Simulation summary

transition-state theory on optB88-vdW//r2SCAN+rVV10 predicts that the reaction [C5H7O2]* + Ru(tmm)(CO)3 → [C5H7O2]Ru(tmm)(CO)2* + CO (Ru(tmm)(CO)3 = tricarbonyl(trimethylenemethane)ruthenium) at a full inhibitor layer of acetylacetone (enol) (bound by Hacac → C5H7O2* + ½ H2; 2.7 per nm²) on bare W(110) (1.48 nm² cell, gas at 10 Pa) (remark: not checked against measurements; a higher saddle may lie on the way; from a constrained structure, not a true saddle; the top may be a constrained point on the way into the layer; with estimated vibrations) has a log10 of the surface reaction rate constant relative to the adsorbed state, k in s⁻¹, T = 250 °C of -14.2.
transition-state theory on r2SCAN+rVV10 gives the reaction Ru(tmm)(CO)3 → C7H5O3Ru* + H* (by C-H scission; Ru(tmm)(CO)3 = tricarbonyl(trimethylenemethane)ruthenium) at a full inhibitor layer of butylphosphonic acid (bound by BuPO3H2 → PC4H10O3* + ½ H2; 5.7 per nm²), less one molecule per cell, on bare Ru(0001) (1.57 nm² cell, gas at 10 Pa) (remark: not checked against measurements; the reference layer relaxed to a lower form; the top may be a constrained point on the way into the layer; with estimated vibrations) a log10 of the surface reaction rate constant relative to the adsorbed state, k in s⁻¹, T = 250 °C of -5.4, a log kb (base 10, backward reaction, s⁻¹) at 250 °C of 6.0 and a log10 of the fraction of impinging molecules that react at 250 °C of -19.4.
transition-state theory on rev-vdW-DF2//r2SCAN+rVV10 predicts that the reaction Ru(tmm)(CO)3 → Ru(tmm)(CO)2* + CO (Ru(tmm)(CO)3 = tricarbonyl(trimethylenemethane)ruthenium) at a full inhibitor layer of octylphosphonic acid (bound by OctPO3H2 + OH* → PC8H18O3* + H2O; 4.1 per nm²), less one molecule per cell, on amorphous SiO2 with 4.1 OH per nm² (1.45 nm² cell, gas at 10 Pa) (remark: not checked against measurements; a higher saddle may lie on the way; from a constrained structure, not a true saddle; one patch of a glass that a learned potential made; the reference layer relaxed to a lower form; the slab has a lower form; with estimated vibrations) has a log10 of the surface reaction rate constant relative to the adsorbed state, k in s⁻¹, T = 250 °C of -12.0.
transition-state theory on optB88-vdW//r2SCAN+rVV10 predicts that the reaction HfCl4 → HfCl3* + Cl* at a full inhibitor layer of aniline (bound by aniline → aniline*; 3.3 per nm²), less one molecule per cell, on F-terminated amorphous HfO2 (6.7 F nm⁻²) (A = 1.19 nm², P = 10 Pa) (remark: not checked against measurements; a lower path may exist; from a constrained structure, not a true saddle; one patch of a glass that a learned potential made; the rate leaves out the wait in a deeper state, so may be far too fast; the slab has a lower form; the top may be a constrained point on the way into the layer; the top of the way in, as none of the reaction's own was located; with estimated vibrations) has a log10 of the surface reaction rate constant relative to the adsorbed state, k in s⁻¹, T = 250 °C of 8.1.
transition-state theory on HSE06-D3(BJ)//r2SCAN+rVV10 gives the reaction Si(NCO)4 → SiC4N4O4* (in which the surface's Si-N bond parts) on amorphous Si3N4 with 4.3 NH2 and 4.3 NH per nm² (1.16 nm² cell, gas at 10 Pa) (remark: r2SCAN+rVV10 missed its lab check on sticking probabilities; its edge-sharing tetrahedra may be unusually reactive; one patch of a glass that a learned potential made; the adsorbed and transition states count from slightly different forms of the surface; the reference surface relaxed to a lower form; the slab has a lower form; the surface rearranged as it relaxed; with estimated vibrations) a log10 of the surface reaction rate constant relative to the adsorbed state, k in s⁻¹, T = 250 °C of 4.2.
transition-state theory on rev-vdW-DF2//r2SCAN+rVV10 predicts that the reaction [C6H6N]* + NiCp2 → C5H5* + [C6H6N]Ni(C5H5) (NiCp2 = bis(cyclopentadienyl)nickel) at a full inhibitor layer of aniline (bound by aniline → C6H6N* + ½ H2; 5.4 per nm²) on bare copper(111) (A = 1.48 nm², P = 10 Pa) (remark: not checked against measurements; a surface atom is drawn up, over an unknown barrier; from a constrained structure, not a true saddle; with estimated vibrations) has a log10 of the surface reaction rate constant relative to the adsorbed state, k in s⁻¹, T = 250 °C of -14.1.
transition-state theory on rev-vdW-DF2//r2SCAN+rVV10 gives the reaction [C5H7O2]* + RuCpEt(CO)2 → Et* + [C5H7O2]Ru(C5H5)(CO)2* (RuCpEt(CO)2 = dicarbonyl(cyclopentadienyl)(ethyl)ruthenium) at a full inhibitor layer of acetylacetone (enol) (bound by Hacac → C5H7O2* + ½ H2; 3.4 per nm²) on clean TiN (100) facet (A = 1.78 nm², P = 10 Pa) (remark: not checked against measurements; from a constrained structure, not a true saddle; its electronic state is in doubt; with estimated vibrations) a log10 of the surface reaction rate constant relative to the adsorbed state, k in s⁻¹, T = 250 °C of -35.1.
transition-state theory on rev-vdW-DF2//r2SCAN+rVV10 predicts that the reaction MoO2Cl2 → MoOCl2* + O* on Mo(110)-(2×1)-O (0.5 ML, threefold hollow sites) (A = 1.12 nm², P = 10 Pa) (remark: this method missed its lab check on sticking probabilities; a bond of the adsorbed molecule is much longer than in the gas; a higher saddle may lie on the way; with estimated vibrations) has a log10 of the surface reaction rate constant relative to the adsorbed state, k in s⁻¹, T = 250 °C of 9.6.
transition-state theory on ωB97M-V//r2SCAN+rVV10 predicts that the reaction ZnEt2 → ZnEt* + Et* (ZnEt2 = diethylzinc) on a-Al2O3 slab with 7.2 surface OH per nm² (A = 1.11 nm², P = 10 Pa) (remark: r2SCAN+rVV10 missed its lab check on sticking probabilities; an approximate top, which may be no true saddle; one patch of a glass that a learned potential made; other bonds change too; the slab has a lower form; with estimated vibrations) has a log10 of the surface reaction rate constant relative to the adsorbed state, k in s⁻¹, T = 250 °C of 1.9.